When the (001) surface of orthorhombic TlO4Cl (space group Pnma) (11.2 Å film) is calculated with r2SCAN+rVV10, the surface energy is 0.21 J/m².
We ran GGA-PBEsol on the (010) surface of Mg6SSe5 (space group C2/m) (11.5 Å film) and found that its surface energy is 0.78 J/m².
When the (1 1 1) surface of bcc Sr (5.4 Å slab) is calculated with GGA-PBEsol, the surface energy is 0.43 J/m².
When the (0 1 0) surface of Ti2TaMo6 (space group #12) (19.8 Å slab) is calculated with r2SCAN+SOC (remark: doubtful: it includes the strain energy of another functional's geometry), the surface energy is 2.88 J/m².
When the (0001) surface of MoZn3 (space group #194) (6.6 Å slab) is calculated with r²SCAN, the surface energy is 1.82 J/m².
We ran r²SCAN on the (0 1 0) surface of Ta2Pd (space group #69) (12.8 Å slab) and found that its surface energy is 2.50 J/m².
We ran r²SCAN on the (10-11) surface of FePt3 (space group #194) (9.7 Å slab) and found that its surface energy is 1.97 J/m².
When the (100) surface of Y2Ni2Cu3 (space group C2/m) (4.4 Å film) is calculated with GGA-PBEsol, the surface energy is 1.21 J/m².
We ran GGA-PBEsol on the (11-20) surface of MgHg2Zn2Te5 (space group #160) (6.7 Å slab) and found that its surface energy is 0.27 J/m².
When the (1 0 0) surface of In4SbSe3 (space group #139) (14.7 Å slab) is calculated with GGA-PBEsol, the surface energy is 0.33 J/m².
When the (001) surface of SrPo (space group Fm-3m) (16.9 Å film) is calculated with GGA-PBEsol, the surface energy is 0.31 J/m².
We ran r²SCAN on the (11-20) surface of CdHgSeTe (space group R3m) (4.5 Å film) and found that its surface energy is 0.17 J/m².
We ran PET-OMat-S (machine-learned potential) on the (10-10) surface of Li3CeSb2 (space group #164) (7.9 Å slab) and found that its surface energy is 0.83 J/m².
We ran GGA-PBEsol on the (1 1 0) surface of Y8FeGa2 (space group #12) (9.5 Å slab) and found that its surface energy is 1.07 J/m².
When the (11-20) surface of W2C (space group #162) (5.2 Å slab) is calculated with r²SCAN, the surface energy is 3.37 J/m².
When the (111) surface of L12 Pt3In (space group Pm-3m) (6.9 Å film) is calculated with GGA-PBEsol, the surface energy is 1.55 J/m².
We ran PBEsol+SOC on the (100) surface of Rh2CoSn (space group I4/mmm) (4.0 Å film) and found that its surface energy is 1.90 J/m².
We ran vdW-DF-cx on the (0 0 1) surface of NbNiSi (space group #62) (3.5 Å slab) (remark: doubtful: it includes the strain energy of another functional's geometry) and found that its surface energy is 2.88 J/m².
As measured, Bi (phase not stated) has a mean surface energy of 0.55 J/m² (523 K, approximate value). We ran PET-OMat-S (machine-learned potential) on the (0001) surface of Bi (space group #194) (10.4 Å slab) and found that its surface energy is 0.37 J/m².
We ran GGA-PBEsol on the (100) surface of SrAu2Zn2 (space group I4/mmm) (6.3 Å film) and found that its surface energy is 0.91 J/m².
When the (11-20) surface of BaVF6 (space group #166) (3.7 Å slab) is calculated with GGA-PBEsol, the surface energy is 0.23 J/m².
We ran optB88-vdW on the (1 1 0) surface of ordered Sr1.5Ca0.5Zn (space group #123) (10.9 Å slab) and found that its surface energy is 0.80 J/m².
When the (10-10) surface of La2RhAs2 (space group #194) (11.0 Å slab) is calculated with PET-MAD-S 1.6 (machine-learned potential), the surface energy is 1.23 J/m².
We ran SevenNet-l3i5 (machine-learned potential) on the (11-20) surface of MgZr3Rh4 (space group #166) (9.1 Å slab) and found that its surface energy is 1.15 J/m².
We ran r²SCAN on the (11-20) surface of ordered Hf0.75Ti0.25P (space group #156) (3.6 Å slab) and found that its surface energy is 1.33 J/m².
We ran r2SCAN+SOC on the (11-20) surface of Zr2N2Te (space group #194) (3.7 Å slab) (remark: doubtful: it includes the strain energy of another functional's geometry) and found that its surface energy is 1.02 J/m².
We ran SOGGA on the (001) surface of LaAgZn2 (space group Pnma) (15.3 Å film) (remark: doubtful: it includes the strain energy of another functional's geometry) and found that its surface energy is 1.04 J/m².
We ran HSE on the (11-20) surface of RuIr (space group #187) (5.4 Å slab) (remark: doubtful: it includes the strain energy of another functional's geometry) and found that its surface energy is 3.59 J/m².
We ran r2SCAN+SOC on the (1 1 0) surface of Nb3Au (space group #123) (9.5 Å slab) (remark: doubtful: it includes the strain energy of another functional's geometry) and found that its surface energy is 2.02 J/m².
When the (1 0 0) surface of CaPtGeSi2 (space group #107) (12.8 Å slab) is calculated with WC (remark: doubtful: it includes the strain energy of another functional's geometry), the surface energy is 0.97 J/m².
When the (11-20) surface of SnGe8C (space group #160) (3.9 Å slab) is calculated with SOGGA (remark: doubtful: it includes the strain energy of another functional's geometry), the surface energy is 0.62 J/m².
When the (0001) surface of Ti2Pt3Zn2 (space group #166) (13.2 Å slab) is calculated with HSE (remark: doubtful: it includes the strain energy of another functional's geometry), the surface energy is 0.88 J/m².